Calculated properties

compound & symmetry & method & plasma frequency [eV] & RMS Fermi velocity [×10⁵ m/s] & product of electrical resistivity ρ and carrier mean free path λ [×10⁻¹⁶ Ω m²] & lowest plasma frequency ωp [eV] & Drude plasma energy (maximum over directions) [eV] & ρλ along the most favorable axis [×10⁻¹⁶ Ω m²] \\
\hline
LaY2MgN & P4/mmm & r²SCAN & 2.99 & 3.38 & 19.5 & 2.83 & 3.29 & 15.6 \\